Calculated properties

Nb3Sb [Pm-3n], +1% uniaxial strain along [110] by PET-MAD-S 1.6 (machine-learned potential) -> E_strain 1.125 meV atom⁻¹, stress along the uniaxial loading direction (positive for tension) 1.928 GPa
MgCdSnGeO6 [R3], +1.5% biaxial strain in the (0001) plane by PET-OMat-S (machine-learned potential) -> E_strain 5.234 meV atom⁻¹, half-trace of the in-plane stress tensor (compression negative) 4.840 GPa
monoclinic In₂GaSb₃ [Cc], +1% (010) biaxial strain by r2SCAN meta-GGA -> E_strain 1.781 meV atom⁻¹, half-trace of the in-plane stress tensor (compression negative) 0.842 GPa
Mn2InB2 [Cmmm], +5.4% shear strain between [001] and [100] by PET-OMat-S (machine-learned potential) -> E_strain 10.73 meV atom⁻¹, shearing stress 5.991 GPa
tetragonal NiWNb₂Mo₄ [P4/mmm], +0.5% (001) biaxial strain by DFT (PBE) (remark: doubtful) -> E_strain 0.984 meV atom⁻¹
trigonal SnSi₃C₄ [P3m1], +1.5% (0001) biaxial strain by DFT (PBEsol) -> E_strain 7.724 meV atom⁻¹, half-trace of the in-plane stress tensor (compression negative) 6.872 GPa
C16 Zr₂Fe, under +2.25% shear between [001] and [110] by PET-OMat-S (machine-learned potential) -> E_strain 0.551 meV atom⁻¹, shearing stress 0.399 GPa
Sn2BiNbO6, sheet, +1.6% biaxial strain in its plane by r2SCAN meta-GGA -> E_strain 4.728 meV atom⁻¹, avg. in-plane σ2D (tension > 0) 1.953 N/m
monoclinic In₆Sn [C2/m], +0.75% (001) biaxial strain by DFT (PBEsol) (remark: doubtful) -> E_strain 0.909 meV atom⁻¹
ZB GaAs, -1% (001) biaxial strain by MACE-MPA-0 (machine-learned potential) -> E_strain 1.313 meV atom⁻¹, half-trace of the in-plane stress tensor (compression negative) -0.897 GPa
rhombohedral GaAlP₂ [R3m], under biaxial strain of +4.5% in the (0001) plane, other dimensions fixed by GFN1-xTB (tight binding) -> E_strain 42.06 meV atom⁻¹, half-trace of the in-plane stress tensor (compression negative) 6.114 GPa
tetragonal GeSe₂ [I4̄2d], +1.5% axial strain in the [001] direction by DFT (PBE) -> E_strain 0.307 meV atom⁻¹, stress along the uniaxial loading direction (positive for tension) 0.208 GPa
W6Mo [R-3], +4.5% biaxial strain in the (0001) plane by EAM (force field) -> E_strain 103.8 meV atom⁻¹, half-trace of the in-plane stress tensor (compression negative) 22.20 GPa
monoclinic In₃AlN₄ [Cm], +1.5% (001) biaxial strain by PET-OMAD-S (machine-learned potential) -> E_strain 4.463 meV atom⁻¹, half-trace of the in-plane stress tensor (compression negative) 3.304 GPa
Ti2CN [Pmmn], +1.6% uniaxial strain along [100], other dimensions held by MACE-MPA-0 (machine-learned potential) -> E_strain 4.289 meV atom⁻¹, stress along the uniaxial loading direction (positive for tension) 8.612 GPa
orthorhombic Ru₅Si₃ [Pbam], under uniaxial strain of +2.4% in the [001] direction, other dimensions fixed by DFT-LDA -> E_strain 10.37 meV atom⁻¹, stress along the uniaxial loading direction (positive for tension) 10.73 GPa
trigonal Cu₂GaAlO₄ [P3̄m1], under uniaxial strain of +1% in the [112̄0] direction, other dimensions fixed by DFT (PBEsol) -> E_strain 0.729 meV atom⁻¹, stress along the uniaxial loading direction (positive for tension) 2.607 GPa
hexagonal WMoS₄ [P6̄m2], -1.5% (0001) biaxial strain by GFN1-xTB (tight binding) (remark: doubtful: it relaxed to a cell whose proportions differ from the given one's by over 8%) -> E_strain 5.359 meV atom⁻¹, half-trace of the in-plane stress tensor (compression negative) -3.391 GPa
monoclinic Fe₄PtNi₃ [C2/m], +1.5% (001) biaxial strain by SevenNet-0 (machine-learned potential) -> E_strain 2.895 meV atom⁻¹, half-trace of the in-plane stress tensor (compression negative) 2.603 GPa
trigonal Cd₈S₇Se [P3m1], +1.5% axial strain in the [11̄00] direction by PET-OMAD-S (machine-learned potential) -> E_strain 0.844 meV atom⁻¹, stress along the uniaxial loading direction (positive for tension) 0.722 GPa
trigonal Hf₄SSe₇ [P3m1], +1% (0001) biaxial strain by DFT-LDA -> E_strain 1.728 meV atom⁻¹, half-trace of the in-plane stress tensor (compression negative) 1.450 GPa
triclinic SnSiGeO₆ [P1], under biaxial strain of +2.4% in the (010) plane, other dimensions fixed by DFT (PBEsol) -> E_strain 2.760 meV atom⁻¹, half-trace of the in-plane stress tensor (compression negative) 1.621 GPa
Ta2W3 [Fmmm], -1.2% biaxial strain in the (010) plane by EAM (force field) -> E_strain 6.874 meV atom⁻¹, half-trace of the in-plane stress tensor (compression negative) -5.671 GPa
rhombohedral Fe₂O₃ [R3̄c], -3% (0001) biaxial strain by MACE-MPA-0 (machine-learned potential) -> E_strain 18.04 meV atom⁻¹, half-trace of the in-plane stress tensor (compression negative) -8.785 GPa